DFT results

crystal  symmetry  case  theory  HSE06+SOC band gap of the bands used (negative for band overlap) [eV]
intermetallic Na2ZnSn3  Cm  temperature: 300, bands: hse06, doping: 20  r2SCAN's bands fitted to HSE06's (with spin-orbit coupling)  -1.00